- fluorinated α-Al2O3(0001), with 15.3 bridging F per nm², recoil ejection of O from the surface, kick 50° from the outward normal at a random open azimuth to the O atom, which has 4 O-Al bonds to the surface and lies 2.07 Å below the highest atom, 1.37 nm² cell at 0 K: RPBE on r2SCAN geometries (remark: not checked against measurements) frozen-atom removal energy (to take neutral O far away with every atom frozen) 9.33 eV
- α-cristobalite SiO2(101) with 4.9 single silanols per nm², band of the antisymmetric Si-O stretch of O bonded to two Si (one mode per cell) at the reacting site before the step O-SiMe3* + SiH2(NEt2)2 → O-SiH2(NEt2)* + SiMe3(NEt2) (earlier: SiMe3(NMe2) binds at O-H and loses NMe2 as HNMe2), 1.6 nm² cell: DFT (PBEsol) mean length of the stretching bonds 1.637 Å
- C (Fd-3m), Be on C's site next to interstitial C, charge -1, spin 1/2, about C1 symmetry, nucleus: C with 4 C at 1.49 to 1.56 Å, 2.17 Å from the atom with the most spin: HSE06 hybrid DFT (remark: this charge is never the stable one) principal ¹³C hyperfine value (smallest in size) 37.2 MHz, principal ¹³C hyperfine value (middle in size) 38.3 MHz, principal ¹³C hyperfine value (largest in size) 50.3 MHz, core-polarization part of the isotropic ¹³C hyperfine coupling -3.19 MHz
- rutile SnO₂, (Sb(Sn) + Al(Sn)) complex, charge +1, spin 1/2, about C1 symmetry, nucleus: Sn with 6 O at 2.06 to 2.11 Å, 3.67 Å from the atom with the most spin: DD-PBE0 on HSE06 geometries (remark: the isotropic part lacks core polarization) isotropic ¹¹⁹Sn hyperfine coupling a 18.2 MHz, axial ¹¹⁹Sn hyperfine coupling b (A∥ = a + 2b) -0.45 MHz
- gaseous Bi(vinyl)2, name: divinylbismuth: binary-encounter-Bethe (BEB) theory on G0W0 levels//ωB97X-D3(BJ) (remark: this method missed its lab check) peak total electron-impact ionization cross section 16.0 Å²
- bilayer of WSiGeN4 (N-Ge-N-W-N-Si-N from the bottom) on MoSi2N4 sliding from AbBcBbA BcCaCcB to AbBcBbA CaAbAaC stacking, bottom-up stacking notation, uppercase anions, strained into a commensurate 1×1 cell: rev-vdW-DF2 (remark: not checked against measurements) lattice constant 2.930 Å, change in the electrostatic potential step (vacuum above minus below) -216.2 mV, switchable 2D polarization (half the magnitude of the change in the vertical dipole per area) 0.957 pC/m, peak interlayer shear stress (out of AbBcBbA BcCaCcB stacking) 540 MPa
- (110) MgF₂ surface, ligand transfer F* + GaCl3 → Cl* + GaFCl2, which hands Cl to a top Mg atom (originally bonded to 5 F), simulation cell with a 1.58 nm² cross-section parallel to the surface: rev-vdW-DF2//r2SCAN+rVV10 (remark: not checked against measurements; the ligand ends on another atom) reaction energy (from the separated reactants to the separated products) 0.75 eV
- hexagonal GaN, (Fe(Ga) + Cd(Ga)) complex, lowest formation energy configuration for each q: HSE06 hybrid DFT (remark: the spin is unsure; its two charges lie on unlike sites or axes; a charge isn't stable at this strain; not checked against measurements) transition level above the valence band top at -2% biaxial strain in the (001) plane (+1/0) -0.005 eV
- one Pt_Ti substitutional defect at 2.2 Å depth under the TiN(100) surface: RPBE on rescaled rev-vdW-DF2 geometries (remark: the same calculation in rev-vdW-DF2 missed its lab check on pure metals; run without spin, though it may be magnetic) substitution energy (Pt taken from solid Pt, Ti returned to solid Ti) 6.11 eV, segregation energy (from the like site 4.2 Å deep, negative if this site is favored) -1.04 eV
- Ir(hfac)(CO)2 adsorbed on Ir(111) precovered with 5.6 NH per nm², 1.61 nm² cell, hfac: hexafluoroacetylacetonate: rev-vdW-DF2 (remark: the layer rearranges into a lower form than its reference; the layer has a lower arrangement that the search missed; the search may have missed a lower arrangement of the layer) net Bader charge on the adsorbate -0.71 e, work function change on adsorption 0.75 eV, highest harmonic wavenumber of the adsorbate 3111 cm-1
- HfZrO₄ (Pc, No. 7), W(Hf) defect, polar orthorhombic phase, Hf and Zr in alternate (001) planes, charge -1, spin 3/2, about C1 symmetry, nucleus: O with 1 Hf at 2.03 Å and 2 Zr at 2.03 to 2.14 Å, 2.8 Å from the atom with the most spin: DD-PBE0 on HSE06 geometries isotropic ¹⁷O hyperfine coupling a -9.97 MHz, axial ¹⁷O hyperfine coupling b (A∥ = a + 2b) -0.99 MHz, net spin on the atom (in its Voronoi cell) 0.040 electrons
- Mg atom added to borophosphosilicate glass (3 B : 2 P : 14 Si), charge state 0, ground-state site in each structural model, averaged over models: r2SCAN meta-GGA (remark: this method missed its lab check; the glass is a bond-switching model) distance from Mg to its nearest atom 1.89 Å
- crystalline GaAlAs₂ (P-4m2) with 3.4×10²⁰ cm⁻³ of Be impurities at 3.12% Al-site occupancy, ordered alloy, periodically repeated neutral dopants, lattice constants fixed at the undoped r2SCAN values, no SOC: LAK on r2SCAN geometries (remark: the same calculation in HSE06 missed its lab check) rise of the absorption edge 0.127 eV, optical effective mass of the holes 0.488 m_e, unscreened plasma energy 0.983 eV
- Zn-doped polar orthorhombic Hf₀.₅Zr₀.₅O₂ (Pca2₁) with Zn on 3.12% of cation sites and charge-compensating vacancies on 1.56% of O sites, (111) thin film, in-plane biaxial strain +2%, one Zr₁₆Hf₁₅ZnO₆₃ quasirandom supercell, homogeneous ferroelectric switching with the path passing through the tetragonal polymorph: r2SCAN meta-GGA (remark: the same calculation in r2SCAN+rVV10 missed its lab check; the tetragonal structure is distorted; real films switch at far lower fields) intrinsic coercive field from the path's steepest slope (forward) 9.2 MV/cm, intrinsic coercive field from the path's steepest slope (backward) 6.0 MV/cm
- Ti2AlC (P63/mmc), N trapped at a vacancy of Ti, N next to 2 Al and 2 Ti, one Al atom moved from its own site to a site of Ti: r2SCAN meta-GGA (remark: rough, from a coarse k-mesh) relaxation volume -4.1 Å³
- TaF5 adsorbed on Si-terminated TaSi2(10-12) precovered with 13.8 H per nm², 1.53 nm² cell: rev-vdW-DF2 (remark: this method missed its lab check on clean surfaces; it binds differently on the clean surface) change in adsorption energy from the clean surface (positive if weaker) 0.14 eV
- Rh(EtCp)(cod) adsorbed on Rh(211) precovered with 7.9 NH per nm², 1.78 nm² cell, cod: 1,5-cyclooctadiene: rev-vdW-DF2 (remark: this method missed its lab check on clean surfaces; an adsorbate's ring lies on the surface, and has nearly left its metal; an adsorbed state may be short-lived; it binds differently on the clean surface) change in adsorption energy from the clean surface (positive if weaker) 2.28 eV
- Ag (Fm3̄m, No. 225), (110)[001] shear loading, all other σij = 0: r2SCAN meta-GGA (remark: past the first instability in r2SCAN) lowest phonon frequency (over a small supercell's wavevectors without the translations, negative if imaginary, at 17.5% shear strain) -0.06 THz, lowest phonon frequency (over a small supercell's wavevectors without the translations, negative if imaginary, at 21% shear strain) -0.92 THz
- amorphous SiO₂ with a monoclinic HfO₂(001) overlayer, O vacancy (charge 0; 0.6 Å into the amorphous SiO2 from the interface; nearest its centre are Si at 1.3 Å, Hf at 1.9 Å and O at 2.1 Å) in a stack: PBEsol on HSE06 geometries (remark: atoms' shifts narrowly missed their lab check; one small model of the interface) initial-state Si 2p binding-energy shift caused by the defect (one atom 3.8 Å from the defect's centre) 0.13 eV, initial-state O 1s binding-energy shift caused by the defect (one atom 3.9 Å from the defect's centre, the lower in value of 2 sorts there) 0.05 eV, initial-state O 1s binding-energy shift caused by the defect (one atom 3.9 Å from the defect's centre, the higher in value of 2 sorts there) 0.11 eV, initial-state O 1s binding-energy shift caused by the defect (one atom 4.0 Å from the defect's centre) 0.00 eV
- periclase (MgO), Re(Mg) defect, spin state with total moment 3 μB for defect charge +2 and 2 μB for defect charge +1: r2SCAN meta-GGA (remark: such barriers missed their lab check, and real ones can be far lower) Marcus capture barrier (electron capture at charge +2) 0.54 eV, classical capture barrier from the configuration-coordinate curves (hole capture at charge +1) 0.68 eV, Marcus capture barrier (hole capture at charge +1) 0.65 eV
- Y₂Si₂O₇ in non-crystalline form, one N2 molecule, at one cell's bottleneck, in a ring of 2 Y, 3 Si and 5 O atoms, centred 1.1 Å from the nearest atom of the undisturbed glass, closest contact N to O 2.23 Å: transition-state theory on r2SCAN+rVV10 (remark: not checked against measurements; a learned potential made the glass; bonds of the glass change; a lower path may be missing; uncertain by an order of magnitude or more; a real film may be far more permeable) log10 of the permeability in mol/(m s Pa) (that cell's, dilute gas, 25 °C) -75.2, log10 of the permeability in mol/(m s Pa) (that cell's, dilute gas, 200 °C) -53.3, log10 of the permeability in mol/(m s Pa) (that cell's, dilute gas, 400 °C) -42.2, log10 of the permeability in mol/(m s Pa) (that cell's, dilute gas, 900 °C) -30.8
- the reaction WO(CH3)Cl3* + H* → WOCl3* + CH4* on W(110): harmonic transition-state theory on optB88-vdW//rev-vdW-DF2 (remark: the same calculation in rev-vdW-DF2 missed its lab check on barriers; the barrier may be far too high, as the path may not begin at the reactant's lowest pose) log10 of the forward rate constant in s⁻¹ (200 °C, per site at unit coverages) 0.4, log10 of the forward rate constant in s⁻¹ (300 °C, per site at unit coverages) 2.7, log10 of the forward rate constant in s⁻¹ (400 °C, per site at unit coverages) 4.3, log10 of the backward rate constant in s⁻¹ (300 °C, per site at unit coverages) -3.6
- hydroxylated wurtzite ZnO(101̄0) bearing terminal OH, bridging OH and H₂O at 3.0, 3.0 and 3.0 per nm² respectively, Zr atom (in Cl3Zr; bonded to 3 Cl, and to 3 O of the surface) of the adsorbed product of the step O-H* + ZrCl4 → O-ZrCl3* + HCl, coverage = 0.75/nm2: r2SCAN ΔSCF on r2SCAN+rVV10 geometries (remark: its lab check passed, but had no case like this; its calibration, in a metal, may not carry over; the product may have lower forms; less sure, as electrons probably drifted into a level that the hole pulls down; less sure for a transition metal in a compound) core-level Zr 3d5/2 binding energy (from the vacuum level of the adsorbate-free surface, calibrated to one measured line) 186.88 eV
- ZrB₂ (P6/mmm, No. 191), Au(B) defect, chemical potentials bounded by the elemental phases or spontaneous vacancy formation, competing compounds not considered: RPBE on r2SCAN geometries (remark: not checked against measurements; may not be converged with the cell's size) solution energy (Zr-rich, Au from bulk Au) 3.30 eV, solution energy (B-rich, Au from bulk Au) 4.79 eV
- zinc-blende ZnS, Wᵢ defect: r2SCAN with HSE06 band edges (remark: a lower state may be missing; spin-orbit coupling matters here, and is left out; less sure for a partly filled d or f shell; an unsure finite-size correction; the host's gap may be too narrow) transition level above valence band (+3/+2) 1.03 eV, transition level below conduction band (+3/+2) 2.35 eV
- zinc-blende SiGe, (P(Ge) + B(Ge)) complex, an ordered alloy, charge 0, Cs symmetry, local vibrational mode: the highest of 10: r2SCAN meta-GGA harmonic wavenumber 601 cm-1, harmonic wavenumber (64-site cell, one k-point) 617 cm-1, harmonic wavenumber (¹⁰B in place of ¹¹B at the defect's B) 624 cm-1
- Pd₂Al₃ (P3̄m1, No. 164), D513, (112̄0) plane sheared toward [0001], other stresses relaxed: r2SCAN meta-GGA (remark: the indices depend on the axes' setting, which may be turned 180° about c from the usual one) true shear stress (at 18.4% shear strain) 9.37 GPa, true shear stress (at 19.2% shear strain) 8.46 GPa, true shear stress (at 21% shear strain) 2.88 GPa
- amorphous indium-gallium oxide (1:2 In:Ga), Ga atom (neighbours O at 1.81, 1.95 and 1.96 Å; H at 1.54 Å; nearest metal Ga at 3.11 Å; 1.54 Å from the defect) at an O vacancy holding one H (charge -1; as H on metal; the missing O was bonded to 3 Ga; nearest metals Ga at 1.9 Å, Ga at 2.2 Å, Ga at 2.5 Å, Ga at 2.5 Å and Ga at 2.9 Å): r2SCAN meta-GGA (remark: not checked against measurements; a learned potential made the glass; metals trap two of the electrons, and in HSE06 such forms are almost never as stable as charge +1; includes a lasting rearrangement of the glass; without the cell's charged background, about 0.2 eV higher per unit of positive charge; with the core hole its sign may differ) initial-state Ga 1s binding-energy shift (relative to its element's mean in the defect-free film) 0.02 eV, initial-state Ga 1s binding-energy shift (relative to the same atom without the defect) -0.09 eV
- aqueous Si(OH)F₂-OSiH₃ + OH⁻ reaction (Si–O cleavage, SiO₂ cluster model), microsolvated by 4 extra waters, 1 mol/L etchant, associative route: r2SCAN-D4/SMD//B3LYP-D4 (remark: this method missed its lab check) Gibbs energy barrier at 25 °C (largest rise from the reactants or any minimum reached first) 53.1 kJ/mol, log10 of the Eyring rate per bond in s⁻¹ (25 °C, 1 mol/L of etchant) 3.5
- bilayer of SnSSe (S-Sn-Se from the bottom) on SnSSe (Se-Sn-S from the bottom) midway between AcB CbA and AcB AcB stacking, anion positions in capital letters, lowest atomic plane first: rev-vdW-DF2 (remark: not checked against measurements; sensitive to the choice of valence shells) energy relative to AcB CbA stacking 6.38 meV per unit cell, interlayer spacing between the facing atomic planes 3.042 Å
- (111) SrF₂ surface, reaction Sr* + 2 F* + 2 Zn(C2H5)2(g) → Sr vacancy + Sr(C2H5)2(g) + 2 ZnF(C2H5)(g) at a top Sr atom (originally bonded to 7 F), simulation cell with a 1.29 nm² cross-section parallel to the surface: RPBE//r2SCAN+rVV10 (remark: r2SCAN+rVV10 missed its lab check on which materials etch) overall reaction energy per atom removed 8.25 eV
- cubic Sc₂O₃ (Ia3̄, No. 206), Coᵢ defect: DD-RSH-CAM distance from the Co atom to its nearest neighbour, O (charge +5) 1.86 Å, distance from the Co atom to its nearest neighbour, O (charge +3) 1.91 Å, distance from the Co atom to its nearest neighbour, O (charge +2) 2.08 Å, distance from the Co atom to its nearest neighbour, O (charge +1) 2.15 Å, distance from the Co atom to its nearest neighbour, O (charge 0) 2.10 Å, distance from the Co atom to its nearest neighbour, O (charge -1) 1.92 Å